extra K atom at an interstitial site near the SiO<sub>2</sub>/Si<sub>3</sub>N<sub>4</sub> interface (2.6 Å into the amorphous SiO2 from interface 2, bonded to 7 O at charge +1) was studied in DFT (r2SCAN) (remark: one site in one model; shallow levels aren't counted), where its stable charge across the gap of amorphous Si3N4 equals 1 e.